PdAl₄Si (space group I4₁/amd), neutral V_Al defect, periodic cell with 48 atoms | GGA-PBEsol | density of states within about 0.4 eV of the Fermi energy 0.287 states/eV per atom
Nb₅VW₄ (space group P4/mmm), (101) slab, d_slab = 9.4 Å | r²SCAN | nearest-neighbor distance averaged over all atoms 2.677 Å | slab thickness between the outermost nuclei 8.493 Å | minimum distance between any two atoms 2.572 Å